When an unsupported 5-cation-layer Hf$_{0.5}$Zr$_{0.5}$O$_2$ (101) slab cleaved from the tetragonal P42/nmc phase (layered order with alternate Hf and Zr planes, 3.6 × 3.6 × 5.2 Å reference cell for indices, -1.5% biaxial lattice strain, no surface passivation) is calculated with PBEsol on r²SCAN+rVV10 geometries (remark: not checked against measurements), the E$_{surf}$ (mean of both faces, relative to the equally strained crystal) is 1.11 J m⁻², the energy above the unstrained bulk P21/c phase is 415.4 meV per cation, the total energy of the uncleaved crystal at matching strain relative to that of undeformed monoclinic bulk (space group P21/c) is 113.0 meV per cation and the vacuum level difference between the polar faces (positive minus negative) is -0.06 eV.

When a substrate-free HfO$_2$ film 8 cation layers thick, cut parallel to the ($\bar{1}$01) plane of the monoclinic P21/c crystal (bare slab, in-plane cell relaxed, areas from the unrelaxed cell) is calculated with one-shot HSE06 on r²SCAN+rVV10 orbitals and geometries (remark: not checked against measurements), the E$_{surf}$ (mean of both faces) is 1.40 J m⁻² and the ΔE$_{tot}$ w.r.t. the bulk P21/c phase is 379.4 meV per cation.

When a substrate-free ZrO$_2$ film 5 cation layers thick, cut parallel to the (111) plane of the monoclinic P21/c crystal (HF coverage of 1 per 49 Å² on each side) is calculated with r²SCAN+rVV10 (remark: not checked against measurements), the E$_{surf}$ (mean of both faces, relative to the crystal and free HF at 0 K) is 0.83 J m⁻², the E − E$_{ref}$ (ref.: bulk monoclinic P21/c with isolated HF at 0 K) is 255.1 meV per cation and the binding energy per adsorbed HF relative to the pristine film (negative for favorable binding) is -2.273 eV.

When an unsupported MgO(110) film (NaCl structure, Fm-3m, 10 cation layers) (2×2 cell, with 1 × (3 O replaced by 2 N) on each face per 50 Å² cell) is calculated with LDA on r²SCAN+rVV10 geometries (remark: not checked against measurements), the E$_{surf}$ (mean of both faces, relative to the crystal and free NH3 and H2O at 0 K) is 5.04 J m⁻², the energy relative to the bulk rock salt (Fm-3m) phase and free NH3 and H2O at 0 K is 779.5 meV per cation, the ΔE per 3 O → 2 N substitution (vs. bare film, NH$_3$ in, H$_2$O out, negative if favorable) is 7.698 eV and the magnitude of the vacuum potential step across the slab is 0.01 eV.

We ran r²SCAN+rVV10 on a substrate-free alpha-Al$_2$O$_3$ film (R$\bar{3}$c corundum) with (0001) orientation and 8 layers of cations (hkl in the 4.8 × 4.8 × 13.0 Å cell setting, 1 HF/20 Å² adsorbed on each face) (remark: not checked against measurements) and found that its E$_{surf}$ (mean of both faces, relative to the crystal and free HF at 0 K) is 0.29 J m⁻², its E$_{rel}$ (refs. bulk R$\bar{3}$c α phase and free HF, 0 K) is 44.4 meV per cation and its binding energy per adsorbed HF relative to the pristine film (negative for favorable binding) is -2.267 eV.

When a substrate-free alpha-Ga$_2$O$_3$ film (R$\bar{3}$c corundum) with (01$\bar{1}$2) orientation and 14 layers of cations (indices in the a, b, c = 5.0, 5.0, 13.4 Å setting, adsorbate-free) is calculated with r²SCAN+rVV10 (remark: not checked against measurements), the E$_{surf}$ (mean of both faces) is 1.78 J m⁻², the energy relative to the bulk β (C2/m) phase is 209.9 meV per cation, the energy of the crystal that it was cut from relative to the bulk β (C2/m) phase is -1.3 meV per cation and the magnitude of the vacuum potential step across the slab is 0.00 eV.

When a free-standing (0001) film of 6 cation layers cut from wurtzite (P63mc) GaN (2×2 cell, with 3 × (OH⁻ added on the positive face and H⁺ added on the negative face) per 35 Å² cell) is calculated with one-shot HSE06 on r²SCAN+rVV10 orbitals and geometries (remark: not checked against measurements), the E$_{surf}$ (mean of both faces, relative to the crystal and free H2O at 0 K) is 0.23 J m⁻² and the relative energy (bulk P63mc wurtzite plus free H$_2$O at 0 K set to zero) is 42.4 meV per cation.

When Mo$_5$Si$_3$ (101) (I4/mcm) (outer planes as cut: Si/Mo/MoSi/Mo at depths of 0.0/0.3/0.4/0.5 Å, axes: 9.7 × 9.7 × 4.9 Å) is calculated with r²SCAN+rVV10//rev-vdW-DF2 (remark: not checked against measurements), the E$_{surf}$ (at mid-range chemical potentials) is 2.77 J m⁻².